Q: What does r²SCAN give for the (210) surface of CaTi2SnO6 (Pmn21)?
A: The IP is 5.90 eV.

Task: estimate the r2SCAN+rVV10 result for Cr1 O5 P1 (P4/n).
Answer: lowest zone-centre optical mode frequency 152 cm⁻¹

Task: estimate the r2SCAN+U result for the (111) surface of Y2FeGaO6 (P21/c).
Answer: IP 6.15 eV

Task: estimate the r²SCAN result for Cu2HgSiSeS3 (Cm).
Answer: theoretical density 5.51 g/cm³, formation energy ΔE_cp relative to the most competing phases 30 meV atom⁻¹ and cohesive energy of the solid 3.49 eV per atom

Q: What does Boltzmann equation in r2SCAN, with Ca's mass set to 87.6 give for Ca1 Ga4 O7 (C2/c) (temperature: 300, mass of: Ca, mass: 87.6)?
A: The relative coherence contribution to the lattice thermal conductivity at 300 K (BTE, r2SCAN, one element's mass changed) is 6.63 %, the Γ_4ph/Γ_total of heat-carrying phonons at 300 K (r2SCAN, BTE, mass of one element changed) is 8.4 %, the mean free path Λ_50 at which the normalized cumulative κ_lat reaches 0.5 (r²SCAN BTE, one element's mass modified, T = 300 K) is 40.9 nm, the lattice thermal conductivity along the a axis at 300 K from the Boltzmann transport equation in r2SCAN with the atomic mass of one element changed is 5.56 W/m-K, the b-direction κ_ph at 300 K from the Peierls–Boltzmann equation at the r²SCAN level, with one element assigned a different atomic mass is 5.34 W/m-K and the lattice thermal conductivity along the c axis at 300 K (BTE, r2SCAN, one element's mass modified) is 8.04 W/m-K.

Task: estimate the vdW-DF-cx result for InGeTe3 (R-3).
Answer: average volume per atom 30.9 Å^3/atom

Task: estimate the r2SCAN, from the optical spectrum result for Co3 W1 (P-6m2).
Answer: Drude plasma frequency 4.88 eV

Q: What does r²SCAN give for Al1 B1 (R-3m)?
A: The phonon-limited resistivity at 300 K along the most conductive direction (r2SCAN) is 3.68 uOhm cm, the resistivity ratio of the least conductive to the most conductive direction at the r2SCAN level is 1.59, the phonon-limited resistivity at 77 K from the Ziman formula (r2SCAN) is 0.27 uOhm cm, the temperature coefficient of resistivity (TCR) due to electron-phonon scattering at 300 K, calculated with r2SCAN is 0.458 % per K, the Drude mean free time of electrons at 300 K from the r2SCAN functional is 12.0 fs and the unscreened plasma frequency ω_p from the r²SCAN functional is 9.86 eV.

Q: What does phonons at Γ and the response to a field (r2SCAN) give for α-BiB3O6 (C2)?
A: The static dielectric constant used in AMSET is 8.6 and the effective polar optical phonon energy ħω_po is 56 meV.

Task: estimate the r2SCAN+rVV10 result for Al1 Bi2 Br1 Se4 (C2/m).
Answer: largest eigenvalue of κ_lat (r2SCAN, phonon BTE, T = 300 K) 2.23 W/m-K

Q: What does r2SCAN+rVV10 give for the (31-1) facet of F6 N1 S2 Sb1 (C2/m)?
A: The surface energy is 0.20 J m-2.

Task: estimate the r²SCAN result for ZrSn2O6 (P42/mnm).
Answer: average volume per atom 12.4 Å^3/atom

Q: What does Boltzmann equation in PET-OMat, on a structure that the potential relaxed and DFT didn't give for copper titanate (P-1) (temperature: 300)?
A: The MLIP-BTE average phonon linewidth normalized by frequency at 300 K is 3.31 %, the MLIP-BTE fraction of phonon thermal conductivity arising from intermode tunneling at 300 K is 6.30 %, the four-phonon scattering fraction for heat-carrying phonons at 300 K (BTE, MLIP) is 6.4 % and the mean free path above which phonons carry half of the heat at 300 K (Boltzmann transport, machine-learned potential) is 43.7 nm.

Task: estimate the r2SCAN+U result for Ga2 P4 Sr3 (C2/c).
Answer: modulus of elasticity in shear 32 GPa and Young's modulus 79 GPa

Q: What does G0W0 from r2SCAN give for Ag2 Cd1 S4 Si1 (Pna2_1)?
A: The G0W0 Fermi surface complexity factor for electrons is 1, the G0W0 electron effective mass along the lightest direction is 0.21 m_e, the G₀W₀ conduction-band effective mass in the heavy-mass direction is 0.23 m_e, the assured electron complexity factor (G0W0) is 1 and the assured m*_DOS,e (G₀W₀) is 0.22 m_e.

Task: estimate the r²SCAN result for Ca2 In3 Pd4 (Cmce).
Answer: average volume per atom 20.6 Å^3/atom